| Crystal | Space group | System | Theory | Remark | Result |
|---|---|---|---|---|---|
| Y$_3$BiO$_6$ | R$\bar{3}$ | sodium interstitial | r²SCAN, against HSE06's band edges | - | donor level below the CBM 1.87 eV; min(E$_T$ − E$_V$, E$_C$ − E$_T$) for the deepest defect level 1.87 eV; acceptor transition level relative to the valence band maximum 1.97 eV |
| In$_6$MoO$_{12}$ | R$\bar{3}$ | copper interstitial | r²SCAN, against HSE06's band edges | - | donor level below the CBM 0.75 eV; min(E$_T$ − E$_V$, E$_C$ − E$_T$) for the deepest defect level 1.76 eV |
| Al$_2$SnO$_5$ | Cmcm | tungsten at the aluminum position | r²SCAN, against HSE06's band edges | - | donor level below the CBM 0.52 eV; acceptor transition level relative to the valence band maximum 4.69 eV; min(E$_T$ − E$_V$, E$_C$ − E$_T$) for the deepest defect level 2.39 eV |
| 1T-titanium(IV) sulfide | P$\bar{3}$m1 | aluminum interstitial | a hydrogen-like model (on r²SCAN+rVV10's band mass) | a hydrogen-like estimate | donor level below the CBM 0.00 eV; min(E$_T$ − E$_V$, E$_C$ − E$_T$) for the deepest defect level 0.02 eV |
| CaTa4O11 | P6322 | interstitial Ag | r²SCAN, against HSE06's band edges | - | donor level below the CBM 0.08 eV; min(E$_T$ − E$_V$, E$_C$ − E$_T$) for the deepest defect level 0.88 eV |
| Sb$_8$Se$_9$S$_3$ | P$\bar{1}$ | arsenic at the sulfur position | r²SCAN+rVV10, against HSE06's band edges | - | donor level below the CBM 0.85 eV; acceptor transition level relative to the valence band maximum 0.64 eV; min(E$_T$ − E$_V$, E$_C$ − E$_T$) for the deepest defect level 0.64 eV; defect-related photoluminescence (PL) peak energy 0.61 eV; classical energy barrier to non-radiative capture at the defect 0.20 eV |
| Nb2MoO8 | P1 | Sb on Mo's site | r²SCAN, against HSE06's band edges | - | donor level below the CBM 2.26 eV; acceptor transition level relative to the valence band maximum 1.12 eV; min(E$_T$ − E$_V$, E$_C$ − E$_T$) for the deepest defect level 1.12 eV; defect-related photoluminescence (PL) peak energy 0.98 eV; classical energy barrier to non-radiative capture at the defect 0.20 eV |
| MgHg$_2$Cd$_2$Te$_5$ | I$\bar{4}$m2 | chlorine interstitial | r²SCAN+rVV10, against HSE06's band edges | - | donor level below the CBM 0.64 eV; acceptor transition level relative to the valence band maximum 0.41 eV; min(E$_T$ − E$_V$, E$_C$ − E$_T$) for the deepest defect level 0.41 eV |
| Hf$_7$SiO$_{16}$ | P1 | chromium at the hafnium position | r²SCAN, against HSE06's band edges | - | donor level below the CBM 4.70 eV; acceptor transition level relative to the valence band maximum 2.01 eV; min(E$_T$ − E$_V$, E$_C$ − E$_T$) for the deepest defect level 2.01 eV |
| K$_3$DyAs$_2$S$_8$ | C2/c | beryllium interstitial | r²SCAN+rVV10, against HSE06's band edges | 4f levels left out | donor level below the CBM 1.44 eV; acceptor transition level relative to the valence band maximum 1.86 eV; min(E$_T$ − E$_V$, E$_C$ − E$_T$) for the deepest defect level 1.33 eV |
| MgZn$_2$Te$_3$ | Cc | aluminum interstitial | r²SCAN+rVV10, against HSE06's band edges | - | donor level below the CBM 0.40 eV; acceptor transition level relative to the valence band maximum 2.19 eV; min(E$_T$ − E$_V$, E$_C$ − E$_T$) for the deepest defect level 0.72 eV |
| Cd$_2$Si$_2$As$_3$P | C2 | copper interstitial | r²SCAN, against HSE06's band edges | - | donor level below the CBM 0.12 eV; acceptor transition level relative to the valence band maximum 1.60 eV; min(E$_T$ − E$_V$, E$_C$ − E$_T$) for the deepest defect level 0.12 eV |
| YSc$_3$O$_6$ | P2$_1$/m | sodium interstitial | a hydrogen-like model (on r²SCAN's band mass) | a hydrogen-like estimate | donor level below the CBM 0.04 eV; min(E$_T$ − E$_V$, E$_C$ − E$_T$) for the deepest defect level 0.04 eV |
| Ta$_9$VO$_{25}$ | I$\bar{4}$ | ruthenium at the vanadium position | r²SCAN, against HSE06's band edges | - | donor level below the CBM 1.46 eV; acceptor transition level relative to the valence band maximum 2.59 eV; min(E$_T$ − E$_V$, E$_C$ − E$_T$) for the deepest defect level 1.56 eV |
| Mg$_3$CdS$_4$ | P$\bar{4}$3m | nitrogen at the sulfur position | r²SCAN, against HSE06's band edges | - | donor level below the CBM 3.10 eV; acceptor transition level relative to the valence band maximum 1.17 eV; min(E$_T$ − E$_V$, E$_C$ − E$_T$) for the deepest defect level 1.17 eV; defect-related photoluminescence (PL) peak energy 1.97 eV; classical energy barrier to non-radiative capture at the defect 1.51 eV |
| wurtzite indium(III) antimonide | P6$_3$mc | indium self-interstitial | a hydrogen-like model (on r²SCAN+rVV10's band mass) | a hydrogen-like estimate | donor level below the CBM 0.00 eV; min(E$_T$ − E$_V$, E$_C$ − E$_T$) for the deepest defect level 0.00 eV |
| Sn$_5$W$_8$O$_{22}$ | P6$_3$/m | gallium at the tin position | r²SCAN, against HSE06's band edges | - | donor level below the CBM 1.10 eV; acceptor transition level relative to the valence band maximum 1.32 eV; min(E$_T$ − E$_V$, E$_C$ − E$_T$) for the deepest defect level 1.10 eV; defect-related photoluminescence (PL) peak energy 0.37 eV; classical energy barrier to non-radiative capture at the defect 0.04 eV |
| LaBiO3 | R3c | interstitial Cu | r²SCAN, against HSE06's band edges | - | donor level below the CBM 1.59 eV; acceptor transition level relative to the valence band maximum 2.80 eV; min(E$_T$ − E$_V$, E$_C$ − E$_T$) for the deepest defect level 1.59 eV |
| NaB$_3$ | P4/mbm | indium at the sodium position | r²SCAN, against HSE06's band edges | - | donor level below the CBM 1.23 eV; min(E$_T$ − E$_V$, E$_C$ − E$_T$) for the deepest defect level 0.32 eV |
| La$_3$Ga$_5$O$_{12}$ (lanthanum gallium garnet) | Ia$\bar{3}$d | platinum at the gallium position | r²SCAN, against HSE06's band edges | - | donor level below the CBM 1.40 eV; acceptor transition level relative to the valence band maximum 3.66 eV; min(E$_T$ − E$_V$, E$_C$ − E$_T$) for the deepest defect level 1.40 eV |
| ilmenite-type magnesium metastannate | R$\bar{3}$ | titanium at the tin position | r²SCAN, against HSE06's band edges | - | donor level below the CBM 3.60 eV; min(E$_T$ − E$_V$, E$_C$ − E$_T$) for the deepest defect level 0.91 eV |
| zinc blende magnesium selenide | F$\bar{4}$3m | arsenic at the magnesium position | r²SCAN+rVV10, against HSE06's band edges | - | donor level below the CBM 1.47 eV; acceptor transition level relative to the valence band maximum 2.81 eV; min(E$_T$ − E$_V$, E$_C$ − E$_T$) for the deepest defect level 1.47 eV |